HSE06 on r2SCAN geometries run on amorphous InGaZnO4 (cooled at 270 K/ps), Ga atom (bonded to 4 O and 1 H; to 4 O without the defect; 2.15 Å from the defect) at interstitial H (charge -1; as H on metal; nearest metals Ga at 1.6 Å, Ga at 2.2 Å, In at 2.2 Å, Ga at 2.8 Å and Zn at 3.0 Å) (remark: such values missed their lab check; a learned potential made the glass; usually not the lowest form at this charge) finished: gallium-71 quadrupolar coupling C_Q = -8.5 MHz